{"compound": "surface reaction CH2CO* + O* ⟶ CHCO* + OH* on the Ru(10-11) slab", "method": "optB88-vdW//rev-vdW-DF2", "remark": "not checked against measurements", "energy change of the surface reaction, each species adsorbed on its own [eV]": 0.48}
{"compound": "HCOOH* → HCOO* + H* on Mo(110) precovered with 5.3 Cl/nm²", "system": "surface cell area 1.12 nm²", "method": "rev-vdW-DF2", "remark": "not checked against measurements; the layer rearranges into a higher form than its reference, and a lower one may exist", "energy change of the surface reaction, each species adsorbed on its own [eV]": -1.27}